* reactant complex of the gas-phase insertion Co(tmeda)Cl2 + SiCl2 → Co(SiCl3)(tmeda)Cl, quartet; tmeda: tetramethylethylenediamine: PBE0-D3(BJ)//ωB97X-D3(BJ) (remark: not checked against measurements) enthalpy at 298 K relative to the separated reactants -79.9 kJ/mol
* amorphous-phase InGaZnO4, O atom (bonded to 1 In, 1 Ga and 1 Zn; 3.73 Å from the defect) at an O vacancy holding two H (charge +2; as one H on metal and a hydroxyl; the missing O was bonded to 2 In, 1 Ga and 1 Zn; nearest metals Ga at 2.0 Å, In at 2.2 Å, Zn at 2.5 Å, In at 2.5 Å and Zn at 3.2 Å): r2SCAN meta-GGA (remark: such values missed their lab check; a learned potential made the glass) quadrupole coupling C_Q of ¹⁷O 4.42 MHz, field-gradient asymmetry η 0.89